First-principles data

compound & symmetry & theory & lowest optical phonon frequency at Γ (imaginary shown as negative) [cm⁻¹] \\
\hline
Sn3S4Se2 & C2/m & r²SCAN+D3(BJ) & 52.20 \\
Hf2ZrVN4 & Pmmm & SevenNet-l3i5 (machine-learned potential) & 91.76 \\